Calculated properties

At the ωB97M-V/SMD//B3LYP-D4 level, aqueous-phase scission of the silicon–oxygen bond in SiF$_{3}$-OSiH$_{3}$ (a molecular model for SiO$_{2}$) by the F⁻ ion (associative attack at 1 molar etchant, with 4 more water molecules included explicitly) (remark: this method missed its lab check; in ωB97M-V/SMD it lies below a neighboring minimum, so is no barrier from that side) shows a Gibbs energy of the third transition state relative to the separated reactants (2 H transfers, 25 °C) of -1.9 kJ/mol and a Gibbs energy of the fourth transition state relative to the separated reactants (H transfer, 25 °C) of -7.6 kJ/mol.